Q: What does PBE give for HfZr<sub>2</sub>MoO<sub>8</sub> [P-4m2, No. 115]?
A: The volume is 11.0 Å³ per atom.

Q: What does PBE give for Ga<sub>2</sub>InN<sub>3</sub> [P-3m1, No. 164]?
A: The density is 7.560 g/cm³, the mean distance to the nearest neighbour is 2.187 Å, the lattice constant a is 3.126 Å, the lattice constant c is 7.692 Å and the mean distance from the Ga site to its 6 nearest neighbours is 2.169 Å.

Task: estimate the r2SCAN result for MnFe<sub>2</sub>CoB<sub>2</sub> [Cm, No. 8] ((001) in-plane biaxial strain of -0.8%).
Answer: density of states within about 0.2 eV of the Fermi level 0.527 states/eV per atom, spin polarisation near the Fermi level -51.22 % and largest spin moment on one atom 2.805 μB

Task: estimate the LAK result for LuCoMnSi<sub>2</sub> [I-4m2, No. 119].
Answer: net magnetic moment 0.69 μB per atom

Task: estimate the GFN1-xTB (tight binding) result for SnSi<sub>6</sub>C<sub>7</sub> [R3m, No. 160] ((0001) in-plane biaxial strain of +2%).
Answer: hole mass (harmonic mean over directions) 1.093 m_e

Q: What does PBEsol give for YAl<sub>7</sub>N<sub>8</sub> [Cmmm, No. 65]?
A: The hole mass (harmonic mean over directions) is 0.556 m_e.

Task: estimate the HSE06@PBE result for cubic double perovskite Sr<sub>2</sub>GaSbO<sub>6</sub> ((110) in-plane biaxial strain of -1%).
Answer: theoretical smallest direct gap 2.964 eV

Q: What does SevenNet-l3i5 (machine-learned potential) give for InNaSe [P4/mmm, No. 123]?
A: The volume is 33.1 Å³ per atom.

Q: What does SevenNet-0 (machine-learned potential) give for LiMn<sub>2</sub>S<sub>4</sub> [Fd-3m, No. 227] (uniaxially strained by -0.75% along [110])?
A: The energy relative to the unstrained cell is 0.152 meV/atom and the uniaxial stress, positive in tension is -0.374 GPa.

Task: estimate the PET-MAD-S 1.6 (machine-learned potential) result for Hf<sub>4</sub>Zr<sub>3</sub>C<sub>3</sub>N<sub>4</sub> [I4mm, No. 107] (uniaxially strained by -1% along [100]).
Answer: volume 12.2 Å³ per atom

Q: What does LDA give for WPI [P-6m2, No. 187] (remark: doubtful: it includes the strain energy of another functional's geometry)?
A: The formation energy is 0.14 eV per atom.

Q: What does PBE give for ordered ZnS<sub>0.75</sub>Se<sub>0.25</sub> [P3m1, No. 156] ((0001) in-plane biaxial strain of +2%)?
A: The hole mass (harmonic mean over directions) is 0.393 m_e, the energy relative to the unstrained cell is 6.578 meV/atom and the mean in-plane stress, positive in tension is 2.580 GPa.

Task: estimate the EAM (force field) result for MgPb [Pmma] (remark: doubtful: it relaxed to a cell whose proportions differ from the given one's by over 8%).
Answer: volume 25.7 Å³ per atom

Task: estimate the HSE03 result for MgAl<sub>2</sub>HfO<sub>6</sub> [P-3m1, No. 164].
Answer: theoretical band gap 3.52 eV

Q: What does GLLB-SC give for Pb<sub>2</sub>AlNbO<sub>6</sub> [P4/mmm, No. 123] ((001) in-plane biaxial strain of +1.5%)?
A: The theoretical band gap is 1.93 eV.

Q: What does PET-OMat-S (machine-learned potential) give for ordered HgSe<sub>0.5</sub>Te<sub>0.5</sub> [P-4m2, No. 115]?
A: The formation energy is -0.17 eV per atom.